{"formula": "clean Rh(111)", "case": "O atom (bonded to H and C, and to Rh of the surface) of intact adsorbed EtOH, at a coverage of 1.01/nm²", "xc": "PBEsol ΔSCF on r2SCAN+rVV10 geometries", "remark": "not checked against measurements", "core-level O 1s binding-energy shift (relative to O bonded to H and C in gaseous EtOH, after adding the adsorbate-free surface's work function) [eV]": -0.86}
{"formula": "amorphous In-Ga-Zn oxide (In:Ga:Zn = 1:4:1)", "case": "O atom (bonded to 3 Ga; 2.63 Å from the defect) at interstitial H (charge -1; as H on metal; nearest metals Ga at 1.6 Å, Ga at 2.2 Å, Ga at 3.2 Å, Ga at 3.3 Å and In at 3.4 Å)", "xc": "DFT-r2SCAN", "remark": "not checked against measurements; a learned potential made the glass; usually not the lowest form at this charge; includes a lasting rearrangement of the glass; without the cell's charged background, about 0.2 eV higher per unit of positive charge; with the core hole its sign may differ", "initial-state ΔBE(O 1s) vs. the O mean in the defect-free film [eV]": -0.90, "initial-state O 1s core-level binding energy shift relative to the same atom in the defect-free structure [eV]": -0.13}
{"formula": "C2/m β-Ga₂O₃ as a free-standing (100) film of 6 cation layers", "case": "indexed on a 12.2 × 3.0 × 5.8 Å cell, 2×1 cell, with 1 × (O added as a peroxide) on each face per 35 Å² cell", "xc": "r2SCAN+rVV10", "remark": "not checked against measurements", "average Bader charge per cation in cation layer 1 from each surface, both sides averaged [e]": 1.95, "average Bader charge per cation in cation layer 2 from each surface, both sides averaged [e]": 1.96, "average Bader charge per cation in cation layer 3 from each surface, both sides averaged [e]": 1.96}
{"formula": "gas-phase ion-pair dissociation e⁻ + CH₂FI → CH₂F⁺ + I⁻ + e⁻", "xc": "CCSD(T)//ωB97X-D3(BJ)", "remark": "not checked against measurements", "thermochemical reaction threshold ΔE(0 K) [eV]": 8.27}
{"formula": "gallium zinc oxide (amorphous, 1 Ga per 1 Zn)", "case": "Zn atom (neighbours O at 1.95, 1.97, 1.98 and 2.00 Å; nearest metal Zn at 2.72 Å; 4.87 Å from the defect) at an O vacancy holding one H (charge 0; as H on metal; the missing O was bonded to 2 Ga and 2 Zn; nearest metals Ga at 1.8 Å, Ga at 1.8 Å, Zn at 2.3 Å, Zn at 2.3 Å and Zn at 3.5 Å)", "xc": "LAK on r2SCAN geometries", "remark": "a learned potential made the glass; this form is never the stable one in HSE06", "spin-up minus spin-down s-electron count in the atomic PAW sphere [electrons]": 0.004, "l = 1 projected spin population in the atom's PAW augmentation sphere [electrons]": 0.002, "on-site d spin population (PAW sphere) [electrons]": 0.001}
{"formula": "the reaction Ru(C2H5)Cp(CO)2* → Ru(C2H5)Cp(CO)* + CO* on Ru(10-11)", "xc": "r2SCAN+rVV10//rev-vdW-DF2", "remark": "the same calculation in rev-vdW-DF2 missed its lab check; the saddle is mainly another motion than the bond's breaking", "activation energy from the adsorbed reactant [eV]": 0.19, "energy of the activated complex relative to the reactant in the gas phase [eV]": -3.71}
{"formula": "free pair of neutral argon and gold atoms", "case": "lowest electronic state found, head-on collision, vs. center-of-mass energy", "xc": "scalar-relativistic CCSD(T)", "remark": "not checked against measurements", "turning-point distance for a collision energy of 1 eV [angstrom]": 2.225, "turning-point distance for a collision energy of 3 eV [angstrom]": 1.938, "turning-point distance for a collision energy of 10 eV [angstrom]": 1.647, "turning-point distance for a collision energy of 30 eV [angstrom]": 1.384, "turning-point distance for a collision energy of 100 eV [angstrom]": 1.095, "turning-point distance for a collision energy of 300 eV [angstrom]": 0.855}
{"formula": "amorphous In-Ga-Zn-O (In:Ga:Zn = 1:2:1)", "case": "O atom (neighbours Ga at 1.81 Å (which has 4 O), Zn at 1.95 Å (4 O), In at 2.28 Å (4 O); 3.19 Å from the defect) at an O vacancy (charge 0; the missing O was bonded to 1 In and 2 Ga; nearest metals Ga at 1.4 Å, In at 1.7 Å, Ga at 2.9 Å, Zn at 3.3 Å and Ga at 3.4 Å)", "xc": "LAK ΔSCF on r2SCAN geometries", "remark": "not checked against measurements; a learned potential made the glass", "O 1s core-level binding energy shift relative to the O average in the defect-free film [eV]": -0.86}